Relaxed structures from a DFT study of Cu on In's site at the perfect screw dislocation in InP (F-43m)

They can include metastable forms and reference structures, such as a clean host or a free molecule. Learned potentials proposed many of the starting structures, and made any amorphous part.

The defect in the dipole's cell (CuIn287P288, charge +2, net moment 0.1 μB), relaxed in r2SCAN:
576
Lattice="22.1075 -20.4519 2.0873 21.4886 20.4519 -2.0897 0 0 16.707" pbc="T T T"
In 31.323 10.639 -1.036
P 14.398 9.726 -0.794
P 28.903 9.828 -0.808
In 14.39 7.169 -0.701
In 26.462 14.102 -0.651
P 26.497 6.432 -0.618
P 21.649 9.804 -0.576
In 16.805 10.593 -0.638
In 24.058 10.674 -0.624
P 16.802 13.151 -0.605
P 19.251 6.376 -0.545
In 21.657 7.248 -0.53
P 24.051 13.233 -0.549
In 19.207 14.023 -0.515
In 19.278 3.824 -0.382
P 19.184 16.577 -0.351
In 21.583 17.46 -0.333
In 17.099 0.406 -0.04
In 42.367 0.418 0.023
P 21.495 20.006 -0.03
In 6.023 0.497 0.103
P 26.772 -3.778 0.427
In 14.696 -3.074 0.416
P 5.919 3.037 0.416
In 37.421 3.759 0.431
In 29.173 -2.87 0.534
P 35.01 2.856 0.588
P 12.345 -4.047 0.737
In 8.327 3.85 0.681
In 12.284 -6.565 0.815
P 8.33 6.419 0.788
P 31.626 -7.202 0.871
In 32.555 7.209 0.889
P 10.748 9.783 1.024
P 32.548 9.771 1.014
In 10.747 7.215 1.136
P 9.837 -7.254 1.175
In 34.017 -6.333 1.224
In 30.134 3.805 1.176
P 30.141 6.38 1.201
In 13.169 10.601 1.247
P 33.96 -3.721 1.307
In 27.694 10.693 1.305
P 13.229 2.891 1.382
P 15.615 6.339 1.421
P 27.696 13.256 1.402
P 11.15 -0.613 1.522
In 18.024 7.204 1.528
In 25.278 7.278 1.474
P 18.018 9.761 1.464
P 25.279 9.836 1.452
In 20.426 10.631 1.514
In 15.576 14.01 1.463
P 4.944 -3.789 1.635
In 36.41 -3.004 1.631
In 7.341 -2.879 1.556
P 27.732 3.022 1.604
In 15.625 3.78 1.586
P 22.873 6.405 1.565
P 20.416 13.188 1.571
In 22.823 14.061 1.558
P 20.493 2.965 1.737
In 22.889 3.851 1.72
P 22.79 16.614 1.738
P 36.202 -0.456 1.948
In 27.768 0.481 1.948
In 13.457 0.383 2.007
P 18.201 -0.466 2.116
P 25.396 -0.415 2.074
In 20.591 0.421 2.065
In 38.664 0.39 2.077
In 2.384 0.454 2.077
P 7.238 -0.356 2.169
P 20.809 -17.486 2.4
In 23.21 -16.6 2.41
P 23.107 -3.833 2.403
In 18.278 -3.016 2.392
P 15.88 -3.895 2.529
In 25.508 -2.957 2.463
P 38.647 2.928 2.49
In 4.719 3.876 2.522
P 23.183 -14.044 2.566
In 18.334 -13.256 2.602
In 25.59 -13.176 2.648
In 20.736 -9.823 2.618
P 20.728 -7.263 2.565
In 23.134 -6.39 2.577
P 15.922 -14.132 2.7
P 18.328 -10.697 2.667
P 25.589 -10.613 2.679
P 28 -7.176 2.737
In 15.889 -6.451 2.667
P 30.439 -3.749 2.743
In 11.035 -3.02 2.696
In 27.996 -9.741 2.824
P 9.554 3.127 2.841
In 33.834 3.761 2.793
In 13.483 -9.865 2.877
P 13.485 -7.31 2.918
In 30.42 -6.337 2.925
P 33.78 6.326 2.93
In 9.484 0.591 3.087
In 31.331 10.659 3.137
P 35.275 -7.288 3.288
In 8.626 -6.335 3.307
P 31.36 3.113 3.327
P 11.983 6.35 3.274
In 28.918 7.25 3.316
In 11.989 3.777 3.397
P 14.378 9.768 3.381
P 28.914 9.816 3.357
P 8.661 -3.761 3.509
In 32.817 -3.069 3.535
In 14.392 7.203 3.475
In 16.795 10.609 3.535
In 26.458 14.093 3.52
P 19.24 6.357 3.633
P 26.502 6.426 3.552
In 21.646 7.236 3.647
P 21.644 9.793 3.6
In 24.052 10.665 3.551
P 16.785 13.17 3.564
P 24.048 13.223 3.625
P 37.669 -3.883 3.683
P 16.851 2.92 3.722
In 26.506 3.875 3.699
In 19.195 14.034 3.661
In 3.703 -2.954 3.769
In 40.074 -3.013 3.828
P 24.112 2.999 3.822
In 19.257 3.8 3.798
P 19.164 16.591 3.825
In 21.567 17.47 3.849
P 39.987 -0.463 4.095
In 16.893 0.383 4.142
In 24.19 0.456 4.136
In 31.072 0.77 4.084
P 3.536 -0.419 4.157
P 21.815 -0.444 4.161
P 28.895 -0.42 4.156
In 35.281 0.412 4.223
In 42.384 0.419 4.152
In 5.907 0.455 4.243
P 21.462 20.018 4.153
P 14.455 -0.487 4.252
P 24.427 -17.452 4.48
In 19.572 -16.65 4.508
P 19.495 -3.874 4.488
In 21.891 -2.991 4.47
In 19.515 -6.429 4.65
P 26.732 -3.794 4.609
In 14.629 -3.033 4.59
P 5.944 3.018 4.595
In 37.445 3.788 4.634
P 19.552 -14.092 4.675
P 26.802 -14.02 4.742
In 21.96 -13.214 4.66
P 21.953 -10.655 4.709
P 17.112 -7.303 4.739
P 24.353 -7.223 4.687
In 14.713 -13.285 4.824
In 17.117 -9.86 4.769
In 24.362 -9.785 4.754
In 26.76 -6.357 4.795
In 29.146 -2.959 4.752
P 32.997 -0.654 4.833
P 35.038 2.903 4.833
In 29.21 -13.171 4.931
P 14.711 -10.732 4.922
P 29.207 -10.613 4.927
P 12.19 -3.781 4.886
In 8.325 3.965 4.903
In 12.228 -6.375 4.983
P 8.315 6.498 4.979
P 31.634 -7.25 5.053
In 32.564 7.213 5.069
In 31.628 -9.813 5.163
P 10.751 9.791 5.207
P 32.548 9.775 5.184
In 10.754 7.227 5.312
P 9.83 -7.225 5.354
In 34.084 -6.572 5.404
P 30.131 6.442 5.407
P 34.146 -4.046 5.494
In 30.09 3.908 5.524
In 13.172 10.592 5.469
In 27.686 10.682 5.467
P 13.212 2.829 5.594
P 15.605 6.32 5.592
P 18.013 9.758 5.632
P 25.275 9.825 5.624
P 27.679 13.241 5.576
In 7.363 -2.926 5.708
P 22.872 6.401 5.739
In 18.015 7.196 5.702
In 25.277 7.268 5.651
In 20.423 10.631 5.687
P 20.417 13.191 5.74
In 15.582 13.989 5.662
In 22.826 14.066 5.73
P 4.951 -3.805 5.806
In 36.506 -3.073 5.808
P 27.704 3.028 5.805
In 15.611 3.753 5.772
P 20.495 2.964 5.909
In 22.892 3.848 5.899
P 22.801 16.623 5.905
In 9.459 0.554 6.043
P 18.197 -0.479 6.211
P 36.572 -0.531 6.174
In 20.579 0.417 6.203
In 27.714 0.497 6.225
P 7.12 -0.418 6.295
P 25.351 -0.414 6.272
In 38.909 0.404 6.26
In 2.369 0.453 6.287
In 13.354 0.345 6.44
In 18.263 -3.024 6.549
P 20.804 -17.489 6.568
In 23.205 -16.608 6.579
P 23.101 -3.834 6.59
P 23.182 -14.052 6.74
P 20.726 -7.262 6.749
P 15.868 -3.908 6.66
In 25.5 -2.954 6.66
P 38.691 2.929 6.667
In 4.715 3.874 6.672
In 18.339 -13.246 6.782
In 25.589 -13.181 6.826
In 20.737 -9.82 6.799
In 15.886 -6.463 6.825
In 23.132 -6.391 6.761
P 15.928 -14.111 6.894
P 18.329 -10.689 6.852
P 25.58 -10.623 6.854
P 27.983 -7.213 6.908
P 30.418 -3.825 6.908
In 13.481 -9.864 7.014
In 27.992 -9.773 6.996
P 13.474 -7.308 7.013
P 9.542 2.989 6.97
In 33.74 3.778 7.015
In 30.402 -6.388 7.095
In 11.04 -3.129 7.127
P 32.989 -0.666 7.07
P 33.77 6.342 7.12
In 31.324 10.643 7.317
P 11.968 6.342 7.449
In 8.605 -6.358 7.496
In 32.855 -3.185 7.491
P 31.339 2.943 7.53
In 11.94 3.776 7.55
In 28.888 7.301 7.513
P 28.898 9.847 7.537
P 35.275 -7.303 7.56
P 11.15 -0.613 7.611
P 14.395 9.725 7.565
P 8.611 -3.798 7.722
P 26.49 6.43 7.736
In 14.39 7.168 7.654
In 16.803 10.59 7.717
In 24.059 10.673 7.727
In 26.462 14.1 7.697
P 19.252 6.375 7.808
In 21.658 7.246 7.825
P 21.649 9.803 7.775
P 16.8 13.148 7.751
P 24.05 13.232 7.802
In 19.205 14.022 7.84
P 37.673 -3.908 7.916
In 3.717 -2.94 7.937
P 16.886 2.934 7.903
In 26.497 3.879 7.909
In 40.071 -3.024 8.028
P 24.1 3 8.008
In 19.281 3.822 7.975
P 19.183 16.577 8.007
In 21.582 17.461 8.023
In 35.196 0.349 8.162
P 3.619 -0.4 8.334
P 21.752 -0.439 8.344
P 28.914 -0.422 8.313
In 17.104 0.407 8.316
In 24.135 0.456 8.327
P 21.494 20.007 8.329
P 14.772 -0.531 8.404
P 40.003 -0.48 8.361
In 42.385 0.419 8.371
In 6.021 0.496 8.456
In 21.867 -2.986 8.645
In 31.261 0.534 8.574
P 24.419 -17.449 8.656
In 19.598 -16.631 8.688
P 19.468 -3.866 8.662
In 21.97 -13.21 8.835
In 19.501 -6.423 8.828
P 26.741 -3.807 8.783
In 14.697 -3.073 8.769
P 5.919 3.036 8.77
In 37.421 3.756 8.79
P 19.564 -14.08 8.851
P 26.805 -14.019 8.92
P 21.958 -10.653 8.886
In 17.103 -9.851 8.95
In 24.365 -9.785 8.933
P 17.094 -7.291 8.919
P 24.356 -7.227 8.864
In 29.147 -2.931 8.898
In 14.7 -13.26 9.009
In 26.764 -6.364 8.968
P 35.017 2.832 8.965
In 8.327 3.849 9.035
In 29.207 -13.149 9.142
P 14.686 -10.697 9.099
P 29.212 -10.594 9.118
P 12.346 -4.045 9.09
P 8.329 6.417 9.144
P 31.633 -7.227 9.236
In 12.285 -6.563 9.168
In 31.639 -9.796 9.348
In 32.557 7.232 9.256
P 10.748 9.78 9.386
P 32.552 9.791 9.369
P 9.837 -7.251 9.527
In 10.746 7.212 9.494
In 34.036 -6.398 9.605
In 30.126 3.944 9.618
P 30.122 6.479 9.568
In 13.171 10.589 9.618
P 34.01 -3.808 9.714
P 13.23 2.892 9.737
In 27.692 10.702 9.659
P 15.616 6.339 9.776
In 25.28 7.281 9.835
P 18.019 9.761 9.819
P 25.28 9.838 9.804
P 27.696 13.263 9.754
In 15.582 13.997 9.828
In 7.34 -2.879 9.909
P 11.151 -0.612 9.875
In 15.627 3.78 9.94
P 22.874 6.406 9.921
In 18.025 7.203 9.882
In 20.427 10.631 9.867
P 20.417 13.188 9.925
In 22.824 14.06 9.911
P 4.943 -3.79 9.987
In 36.446 -3.042 9.992
P 27.744 3.013 9.972
P 20.496 2.966 10.095
In 22.893 3.851 10.088
P 22.789 16.614 10.093
P 36.292 -0.495 10.326
P 25.34 -0.416 10.438
In 13.46 0.383 10.361
In 20.592 0.423 10.44
In 38.722 0.388 10.435
In 2.384 0.454 10.434
In 27.711 0.458 10.374
P 18.202 -0.464 10.477
P 7.237 -0.357 10.523
In 18.279 -3.015 10.749
P 20.814 -17.486 10.751
In 23.214 -16.599 10.763
P 23.094 -3.837 10.755
In 25.491 -2.953 10.818
P 38.662 2.926 10.841
P 23.185 -14.044 10.919
P 20.724 -7.266 10.919
In 23.128 -6.392 10.932
P 15.881 -3.891 10.884
In 4.72 3.878 10.876
In 18.334 -13.258 10.956
In 25.591 -13.175 11.002
P 18.327 -10.698 11.021
P 25.589 -10.613 11.032
In 20.734 -9.825 10.972
In 15.892 -6.447 11.022
In 11.037 -3.018 11.049
P 15.923 -14.134 11.056
P 28.001 -7.178 11.088
P 30.456 -3.752 11.08
In 13.488 -9.855 11.233
In 27.996 -9.74 11.177
P 9.553 3.127 11.196
In 33.797 3.779 11.157
P 13.488 -7.301 11.272
In 30.42 -6.329 11.274
P 33.791 6.346 11.285
In 9.483 0.59 11.439
In 31.287 0.603 11.495
In 31.332 10.672 11.494
P 11.984 6.349 11.631
P 35.281 -7.304 11.68
In 8.627 -6.332 11.659
P 31.358 3.138 11.684
In 28.906 7.29 11.7
P 14.382 9.763 11.747
P 28.911 9.848 11.722
In 11.988 3.776 11.752
In 14.393 7.199 11.834
P 8.662 -3.758 11.862
In 32.836 -3.023 11.874
P 26.501 6.433 11.912
In 16.798 10.606 11.894
In 24.055 10.667 11.906
P 16.789 13.165 11.93
In 26.461 14.092 11.875
P 19.243 6.358 11.987
In 21.648 7.237 12.002
P 21.646 9.794 11.953
P 24.05 13.224 11.978
In 19.198 14.032 12.018
P 37.677 -3.9 12.06
In 3.703 -2.956 12.123
P 16.852 2.92 12.077
In 26.527 3.877 12.052
In 40.077 -3.017 12.192
P 24.126 3.004 12.185
In 19.258 3.802 12.155
P 19.164 16.589 12.189
In 21.567 17.47 12.207
P 29.053 -0.337 12.447
P 39.992 -0.468 12.476
P 3.535 -0.42 12.514
P 21.832 -0.436 12.534
In 16.894 0.384 12.501
In 35.3 0.399 12.55
In 42.387 0.419 12.518
In 24.215 0.462 12.531
P 21.46 20.017 12.518
P 14.456 -0.484 12.608
In 5.906 0.456 12.597
P 24.429 -17.451 12.834
P 19.501 -3.868 12.844
In 21.897 -2.984 12.829
In 19.582 -16.645 12.86
P 26.74 -3.777 12.947
In 14.632 -3.031 12.945
P 5.944 3.019 12.949
P 19.558 -14.088 13.028
In 21.965 -13.21 13.013
P 24.359 -7.215 13.038
In 19.52 -6.423 13.006
In 29.134 -2.864 13.029
P 32.994 -0.601 12.99
In 37.45 3.792 12.979
P 26.804 -14.017 13.097
P 21.957 -10.65 13.063
In 17.123 -9.853 13.124
In 24.366 -9.777 13.107
P 17.118 -7.297 13.094
In 26.766 -6.338 13.14
In 14.719 -13.274 13.179
P 12.192 -3.775 13.24
P 35.056 2.901 13.161
In 29.211 -13.166 13.285
P 14.718 -10.722 13.275
P 29.208 -10.607 13.282
In 12.231 -6.368 13.338
In 8.325 3.967 13.256
P 8.316 6.502 13.332
P 31.629 -7.234 13.409
In 32.557 7.226 13.417
In 31.627 -9.799 13.519
P 32.551 9.787 13.537
P 10.75 9.8 13.561
P 9.832 -7.214 13.709
In 10.754 7.234 13.666
In 34.071 -6.536 13.775
In 30.138 3.884 13.842
P 30.136 6.438 13.758
In 13.17 10.605 13.825
In 27.686 10.687 13.836
P 34.12 -4.01 13.866
P 13.212 2.829 13.948
P 15.608 6.316 13.947
P 27.68 13.245 13.937
In 25.279 7.274 14.006
P 18.018 9.756 13.989
P 25.275 9.83 13.982
In 20.426 10.631 14.041
In 15.579 13.999 14.02
In 7.365 -2.925 14.06
In 15.611 3.751 14.126
P 22.873 6.405 14.095
In 18.016 7.195 14.056
P 20.422 13.19 14.095
In 22.83 14.066 14.084
P 4.953 -3.805 14.159
In 36.487 -3.071 14.167
P 27.74 3.031 14.15
In 22.896 3.852 14.25
P 20.498 2.966 14.264
P 22.805 16.622 14.258
In 9.459 0.554 14.395
P 36.538 -0.533 14.543
P 18.203 -0.476 14.569
P 7.12 -0.417 14.648
P 25.479 -0.382 14.628
In 20.587 0.419 14.566
In 38.879 0.401 14.631
In 2.368 0.453 14.645
In 27.903 0.495 14.575
In 13.351 0.345 14.794
P 20.807 -17.487 14.923
In 23.207 -16.605 14.934
P 23.126 -3.818 14.943
In 18.267 -3.021 14.905
P 15.872 -3.904 15.015
In 25.527 -2.925 15.004
P 38.69 2.931 15.018
In 4.715 3.877 15.026
P 23.186 -14.048 15.094
In 18.346 -13.24 15.135
P 20.738 -7.252 15.103
In 23.145 -6.377 15.113
P 15.938 -14.106 15.244
In 25.592 -13.174 15.18
P 18.337 -10.682 15.206
P 25.584 -10.614 15.208
In 20.745 -9.811 15.153
In 15.89 -6.459 15.18
P 30.385 -3.775 15.216
P 32.806 -0.471 15.217
In 27.995 -9.759 15.349
P 27.986 -7.195 15.256
P 9.542 2.99 15.323
In 33.749 3.787 15.316
In 13.485 -9.858 15.367
P 13.477 -7.302 15.367
In 30.396 -6.343 15.441
In 11.041 -3.128 15.481
P 33.776 6.35 15.459
In 32.779 -3.01 15.777
P 31.387 2.878 15.808
P 11.969 6.344 15.8
P 35.271 -7.287 15.917
In 8.605 -6.355 15.853
In 11.939 3.777 15.902
In 28.908 7.275 15.869
P 11.147 -0.612 15.966
Cu 31.014 0.669 15.971
P 8.611 -3.796 16.077
In 26.502 3.879 16.219
P 37.657 -3.898 16.278
In 3.72 -2.94 16.291
P 16.884 2.934 16.256
In 40.058 -3.023 16.386
P 24.108 2.999 16.356
In 35.062 0.38 16.453
P 39.981 -0.479 16.727
P 3.623 -0.4 16.688
P 21.792 -0.431 16.693
P 29.184 -0.331 16.709
In 24.19 0.451 16.657
P 14.769 -0.532 16.757
P 24.42 -17.448 17.012
In 19.598 -16.63 17.041
P 19.48 -3.86 17.015
In 21.882 -2.98 16.996
P 19.568 -14.078 17.205
In 21.973 -13.205 17.188
P 21.965 -10.647 17.239
P 24.37 -7.213 17.218
In 19.508 -6.418 17.18
P 26.808 -14.015 17.274
In 17.108 -9.847 17.302
In 24.372 -9.775 17.286
P 17.099 -7.287 17.273
In 26.779 -6.343 17.32
In 14.705 -13.255 17.356
In 29.209 -13.143 17.494
P 14.691 -10.693 17.451
P 29.215 -10.584 17.47
In 31.64 -9.777 17.698
